Computed values

AsCu3Se4 (space group P-43m) by EV93 -> N(E) within ~0.4 eV of EF 0.438 states/eV per atom
Ag2Ga2Zn3 (001) (space group C2/m), 6.5 Å film by GGA-PBEsol -> N(E) within ~0.2 eV of EF 0.315 states/eV per atom
Ta4NbC4 (space group I4/m), (001) surface, 8.9 Å film by r²SCAN -> nearest-neighbor distance averaged over all atoms 2.134 angstrom, z_max − z_min of the slab's atomic positions 6.900 angstrom, shortest interatomic distance 2.096 angstrom
N2S2SeY4 (010) (space group C2/m), 5.7 Å film by PET-MAD-S 1.6+D3(BJ) (machine-learned potential) -> surface energy per unit area 1.47 J/m^2
CuAgAs2O4 (space group P1) by GGA-PBEsol -> formation enthalpy -0.82 eV/atom
Ag2In3 (100) (space group C2/m), 9.0 Å film by r²SCAN -> nearest-neighbor distance averaged over all atoms 2.874 angstrom, z_max − z_min of the slab's atomic positions 7.731 angstrom, shortest interatomic distance 2.853 angstrom
CuLiO4Sr2 (space group P4/mmm), Mg substituting for Li, 1 in 4 by WC (remark: doubtful) -> total spin magnetic moment of the cell 0.208 Bohr magnetons, largest single-site spin moment (m_max) 0.057 Bohr magnetons
Ag3In (100) (space group I4/mmm), 8.3 Å film by GGA-PBEsol -> theoretical VBM–CBM gap 0.00 eV
AuCaGeY (110) (space group F-43m), 7.5 Å film by TASK -> theoretical VBM–CBM gap 0.00 eV
Ca8PtIn2 (space group P-1) by SOGGA -> N(E) within ~0.4 eV of EF 0.758 states/eV per atom
BiPTi2 (11-20) (space group P63/mmc), 3.6 Å film by HSE06 -> work function φ 4.63 eV
B4Co5Ni7 (space group P1) by GGA-PBEsol (remark: doubtful: the cells may differ in a second way, such as a distortion that only some of them made, so their differences needn't come from the stated change) -> formation enthalpy -0.21 eV/atom
Al6As5Sb (space group R3), neutral antisite Sb on the As sublattice (site 3 of 3), 48-atom cell, from the pure elements by SevenNet-0 (machine-learned potential) -> E_form 0.72 eV
GaAl3N4 (space group Cc), neutral N vacancy (site 4 of 4), 32-atom cell, from the pure elements by HSE06 (remark: doubtful: it includes the strain energy of another functional's geometry) -> E_form 5.32 eV
Rh2Co3Ru (space group P-1) by GGA-PBEsol -> ρ_calc 11.11 g cm⁻³, nearest-neighbor distance averaged over all atoms 2.487 angstrom, avg. distance from Ru to its 12 NNs 2.617 angstrom
MgSnF6 (space group R-3), (11-20) surface, 13.3 Å film by r²SCAN -> theoretical Eg (direct) 5.675 eV
Al4AsGaSb4 (11-20) (space group R3m), 4.3 Å film by HISS -> theoretical VBM–CBM gap 2.31 eV
SrCaSn, (110) film, about 11 Å thick by LDA -> theoretical Eg (direct) 0.608 eV
Sc4SiTe3 (space group P2/c), Se substituting for Te (site 1 of 3), 1 in 12 by r2SCAN+SOC (remark: doubtful: it includes the strain energy of another functional's geometry) -> substitution energy -0.97 eV
Ba2In4IrPd (010) (space group Amm2), 9.0 Å film by r²SCAN -> N(E) within ~0.2 eV of EF 0.494 states/eV per atom
Au5CoIn4 (010) (space group Cm), 8.8 Å film by HSE06 -> theoretical VBM–CBM gap 0.00 eV
As2CsKMg2 (space group P4mm) by LDA -> CBM effective mass 0.12 mₑ
AlMg2Pd (0001) (space group P63/mmc), 8.6 Å film by BLYP (remark: doubtful: it includes the strain energy of another functional's geometry) -> surface energy per unit area 0.55 J/m^2
Sr3As2 (space group P-3m1), (0001) surface, 6.7 Å film by r²SCAN -> VBM depth below vacuum 2.85 eV